Calculated properties

| Compound | Symmetry | System | Theory | Surface energy γ [J/m^2] |
|---|---|---|---|---|
| Tl2WO6 | P321 | (01-11) surface | r²SCAN | 0.76 |
| Zr<sub>2</sub>Y<sub>2</sub>O<sub>7</sub>(031) surface | #38 | - | r²SCAN | 0.86 |
| CsCl-type CsAu | Pm-3m | (211) surface | r²SCAN | 0.19 |
| OsPaY(101) surface | #62 | - | r²SCAN | 1.37 |
| SnCdAs<sub>2</sub>(320) surface | #33 | - | r²SCAN+rVV10 | 0.65 |
| MnV<sub>5</sub>Nb<sub>2</sub>SiB<sub>4</sub>(114) surface | #108 | non-spin-polarized | r²SCAN | 3.37 |
| Fe<sub>3</sub>MnSi<sub>4</sub>(11-20) surface | #146 | - | r²SCAN | 1.98 |
| Sn<sub>2</sub>AuCu<sub>5</sub>(001) surface | #25 | - | r²SCAN | 0.83 |
| BeMn<sub>5</sub>B<sub>2</sub>(310) surface | #140 | - | r²SCAN | 2.50 |
| Au3Ga4Al2 | P-3m1 | (0001) surface | r²SCAN | 0.82 |
| ThTe<sub>2</sub>I<sub>2</sub>(001) surface | #2 | - | r²SCAN+rVV10 | 0.11 |
| Zr<sub>2</sub>Mn<sub>2</sub>YLi<sub>3</sub>N<sub>6</sub>(010) surface | #8 | - | r²SCAN | 2.08 |